Simulation summary

A neutral Cd-site vacancy (4-fold site) in CsCd4As3 (R-3m) (32-atom supercell, referenced to the pure elements) was studied in PBEsol, where its defect formation enthalpy ΔH_f equals 1.1 eV.
A neutral Zr-site vacancy in Ba2ZrTiO6 (Fm-3m) (40-atom supercell, referenced to the pure elements) was studied in PET-OMat-S (machine-learned potential), where its defect formation enthalpy ΔH_f equals 14.6 eV.
A neutral O-site vacancy (4-fold site) in hexagonal lanthanum(III) oxide (P-3m1) ((0001) biaxial strain ε = +1.5%, 30-atom cell, La-rich limit) was studied in PBEsol, where its defect formation enthalpy ΔH_f equals 0.8 eV.
A neutral P-on-Al antisite (4-fold site) in Al2NP (R3m) (28-atom cell, from the pure elements) was studied in PET-OMat-S (machine-learned potential), where its defect formation enthalpy ΔH_f equals 1.6 eV.
Within PBE, a neutral N interstitial in ZrN (I4/mmm) (under -0.75% of biaxial strain in the (001) plane, 32-atom cell, Zr-rich) is found to have a defect formation enthalpy ΔH_f of 6.8 eV.
Within PBE, a neutral Ga-site vacancy (4-fold site) in ScGa3C3 (P6_3/mmc) (56-atom supercell, referenced to the pure elements) (remark: doubtful) is found to have a defect formation enthalpy ΔH_f of 2.9 eV.
A neutral B-site vacancy (next to 5 B and 1 P) in boron subphosphide (R-3m) (in the phosphorus-rich limit, using a cell of 28 atoms) was studied in SCAN (remark: doubtful: it includes the strain energy of another functional's geometry), where its defect formation enthalpy ΔH_f equals 4.8 eV.
A neutral Ni-on-Si antisite (10-fold site) in CoNiSi4 (R-3m) (24-atom cell, from the pure elements) was studied in PBEsol, where its defect formation enthalpy ΔH_f equals 1.1 eV.
A neutral N interstitial in chalcopyrite beryllium silicon nitride (32-atom supercell, referenced to the pure elements) was studied in PBEsol, where its defect formation enthalpy ΔH_f equals 5.7 eV.
Within PBEsol, a neutral Sb interstitial in In5As4Sb (Cm) (30-atom cell, from the pure elements) is found to have a defect formation enthalpy ΔH_f of 2.5 eV.
A neutral Ge-site vacancy (site 4 of 5) in Ge5C (P-1) (in the germanium-rich limit, using a cell of 24 atoms) was studied in PBE, where its defect formation enthalpy ΔH_f equals 1.3 eV.
A neutral Hf-site vacancy (next to 4 C and 2 N) in Hf4C3N (Pm-3m) (32-atom supercell, referenced to the pure elements) was studied in LDA (remark: doubtful: it includes the strain energy of another functional's geometry), where its defect formation enthalpy ΔH_f equals 7.6 eV.
Within PBE, a neutral Si-site vacancy (site 1 of 2) in ordered Ge0.7Si0.3 (Cm) (in the germanium-rich limit, using a cell of 30 atoms) (remark: doubtful: it includes the strain energy of another functional's geometry) is found to have a defect formation enthalpy ΔH_f of 2.0 eV.
A neutral Ti-site vacancy in ordered Hf0.75Ti0.25N (Pm-3m) (32-atom supercell, referenced to the pure elements) was studied in PET-OMAD-S (machine-learned potential), where its defect formation enthalpy ΔH_f equals 2.1 eV.
A neutral Te-site vacancy (next to 2 Li and 4 Sc) in NaLiSc2Te4 (P4/mmm) (32-atom supercell, referenced to the pure elements) was studied in RPBE (remark: doubtful: it includes the strain energy of another functional's geometry), where its defect formation enthalpy ΔH_f equals 2.4 eV.
A neutral Sn vacancy in Cu2ZnSnS4 (I-4) (32-atom cell, from the pure elements) was studied in PBEsol, where its defect formation enthalpy ΔH_f equals 3.3 eV.
Within MACE-MPA-0 (machine-learned potential), a neutral As-site vacancy (next to 4 Al) in GaAl2PAs2 (P3m1) (24-atom supercell, referenced to the pure elements) is found to have a defect formation enthalpy ΔH_f of 3.4 eV.
A neutral S-on-Se antisite (site 3 of 3) in Cd8S4Se3Te (Pm) (32-atom supercell, referenced to the pure elements) was studied in PET-OMat-S (machine-learned potential), where its defect formation enthalpy ΔH_f equals 0.0 eV.
A neutral Si-site vacancy in GeSi2O6 (C2) (36-atom supercell, referenced to the pure elements) was studied in r²SCAN (remark: doubtful: it includes the strain energy of another functional's geometry), where its defect formation enthalpy ΔH_f equals 16.5 eV.
A neutral Co-on-Fe antisite (site 4 of 4) in MnFe6Co (Amm2) (32-atom supercell, referenced to the pure elements) was studied in MACE-MPA-0 (machine-learned potential), where its defect formation enthalpy ΔH_f equals 0.0 eV.
A neutral Ti-site vacancy (next to 2 C and 4 N) in Ti4CN3 (Cmmm) (32-atom supercell, referenced to the pure elements) was studied in PBE, where its defect formation enthalpy ΔH_f equals 4.7 eV.
Within SevenNet-0 (machine-learned potential), a neutral Mg-site vacancy (site 2 of 2) in Mg2TiGeO6 (R3) (40-atom supercell, referenced to the pure elements) is found to have a defect formation enthalpy ΔH_f of 7.7 eV.
Within PBEsol, a neutral Ge-on-Sn antisite in SnGeSi2C4 (Pm) (32-atom supercell, referenced to the pure elements) is found to have a defect formation enthalpy ΔH_f of -1.4 eV.
A neutral S-on-W antisite in WMoS2Se2 (P3m1) (24-atom supercell, referenced to the pure elements) was studied in PBE+D3(BJ), where its defect formation enthalpy ΔH_f equals 5.5 eV.
Within rev-vdW-DF2, a neutral Te vacancy (site 6 of 7) in Mo4SeTe7 (P3m1) (36-atom cell, from the pure elements) is found to have a defect formation enthalpy ΔH_f of 2.7 eV.
A neutral Mo-site vacancy in TaMoSSe3 (P3m1) (24-atom supercell, referenced to the pure elements) was studied in PBE+D3(BJ), where its defect formation enthalpy ΔH_f equals 5.7 eV.
Within PBE, a neutral N-site vacancy in HfNbCN (P4/mmm) (32-atom supercell, referenced to the pure elements) is found to have a defect formation enthalpy ΔH_f of 2.9 eV.
Within r²SCAN, a neutral As-site vacancy (site 1 of 2) in In3As2Sb (P3m1) (24-atom supercell, referenced to the pure elements) (remark: doubtful: it includes the strain energy of another functional's geometry) is found to have a defect formation enthalpy ΔH_f of 2.4 eV.
A neutral Sb-on-As antisite in InGaAsSb (Pmm2) (32-atom supercell, referenced to the pure elements) was studied in PET-OMat-S (machine-learned potential), where its defect formation enthalpy ΔH_f equals 0.3 eV.
Within PBEsol, a neutral Pb-site vacancy in Pb2TiNbO6 (P4/mmm) (30-atom supercell, referenced to the pure elements) is found to have a defect formation enthalpy ΔH_f of -0.7 eV.
Within PET-OMAD-S (machine-learned potential), a neutral Se-on-Pb antisite (next to 1 S and 5 Se) in ordered PbS0.5Se0.5 (P4/nmm) (32-atom supercell, referenced to the pure elements) (remark: doubtful: it includes the strain energy of another functional's geometry) is found to have a defect formation enthalpy ΔH_f of 2.1 eV.
A neutral Cu interstitial in Ge (P43212) (24-atom cell, from the pure elements) was studied in PET-OMat-S (machine-learned potential), where its defect formation enthalpy ΔH_f equals 0.5 eV.